DFT results

According to GW (G0W0 from PBEsol), Au₄H₄SeS₃ (space group #8) (remark: doubtful: the step to a band edge, which was taken from another method's bands, may not hold here) has a calculated bandgap of 2.69 eV.

According to DFT-LDA, MnPt8 (space group I4/mmm) has a calculated bandgap of 0.00 eV.

At the MACE-MPA-0 (machine-learned potential) level, SrCaMn4P4 (space group Cmmm) (remark: doubtful: it relaxed to a cell whose proportions differ from the given one's by over 8%) shows a transverse elastic wave velocity in the polycrystal of 2.964 km/s and a θD^el of 386.1 K.

At the PET-OMat-S (machine-learned potential) level, Ir₄Ni (space group #166) ((0001) plane strained biaxially by -2%) (remark: without LO-TO splitting) shows a highest phonon wavenumber at q = 0 (without LO–TO splitting) of 251 1/cm.

At the HSE06+D3(BJ) level, Fe₂Ta₂Te₅Se (space group #6) shows a net magnetic moment μ of 0.59 μ_B/atom.

At the r²SCAN level, MgYZn₄ (space group #71) shows a V/N of 18.5 Å³ per atom.

At the BEEF-vdW level, TaIr₂Ga (space group #123) shows a DOS near EF (about ±0.2 eV) of 0.415 states/eV per atom and an avg. Fermi velocity vF of 7.104 10⁵ m/s.

According to LDA (VWN), ZrRhPdAu (space group #47) has a DOS near EF (about ±0.2 eV) of 0.202 states/eV per atom and an avg. Fermi velocity vF of 3.527 10⁵ m/s.

At the SG4 level, La4NiAl3 (space group Pmm2) (on the lattice of La4NiGa3) shows a DOS near EF (about ±0.2 eV) of 1.067 states/eV per atom.

According to r²SCAN, CuPt-ordered Ga₂AsP (remark: without LO-TO splitting) has a highest phonon wavenumber at q = 0 (without LO–TO splitting) of 356 1/cm.

According to GGA-PBEsol, Be₂CuAlTe₄ (space group #121) (4.5 GPa) has a frequency of the lowest Γ-point optical mode (negative values denote imaginary frequencies) of 69.68 1/cm, a mean electronic dielectric constant ε∞ of 8.749 and a static refractive index n(0) averaged over directions of 2.958.

At the r²SCAN level, D03 Fe₃Ga (4 GPa) shows a frequency of the lowest Γ-point optical mode (negative values denote imaginary frequencies) of 190.0 1/cm.

At the G0W0+BSE level, SiO₂ (space group #5) ((010) plane strained biaxially by -0.8%) shows an exciton binding energy (lowest direct state) of 1.334 eV and a RI at 589 nm (incl. excitons) of 1.472. In the lab, unstrained SiO2 (amorphous, fused silica) shows a refractive index of 1.484 (at 313.2 nm). In the lab, unstrained SiO2 (α-quartz, P3121) shows an exciton binding energy of 0.6 eV (single crystal, approximate, absorption edge minus first exciton peak).

According to PET-MAD-S 1.6 (machine-learned potential), Ru3ZnAl4 (space group Pmmm) has a bulk modulus of 174 GPa.

At the r2SCAN-L level, BaAg₃Ga (space group #107) shows a ΔHf of -0.24 eV/atom.

According to GGA-PBEsol, MnPt₅ (space group #65) ((010) plane strained biaxially by +1%) has a net magnetic moment μ of 0.74 μ_B/atom.

According to r²SCAN, RuPd₂NiGe₂ (space group #115) has a V/N of 14.4 Å³ per atom.

At the PET-OMAD-S (machine-learned potential) level, Hf₂MoN₃ (space group #71) (remark: without LO-TO splitting) shows a highest phonon wavenumber at q = 0 (without LO–TO splitting) of 563 1/cm.

According to OFR2, NbNi2Mg (space group P4/mmm) (on the lattice of NbNi2In) has a DOS near EF (about ±0.2 eV) of 0.619 states/eV per atom and an avg. Fermi velocity vF of 3.569 10⁵ m/s.

At the TASK level, Sb₃InSe₂S₂Te₂ (space group #8) shows a hole effective mass (harmonic mean over directions) of 0.304 m_0.

According to r2SCAN+SOC, BaLaTeS (space group #12) has a calculated bandgap of 0.00 eV.

At the r2SCAN+SOC level, TiTaGe (space group #129) shows a DOS near EF (about ±0.4 eV) of 0.582 states/eV per atom.

At the evGW0@r2SCAN level, phenacite-type Ge₃N₄ ((101̄0) plane strained biaxially by -1%) shows a calculated smallest direct gap of 4.353 eV.

According to vdW-DF, YPd (space group #63) (+2.4% strain applied along the [010] axis) (remark: without LO-TO splitting) has a highest phonon wavenumber at q = 0 (without LO–TO splitting) of 148 1/cm.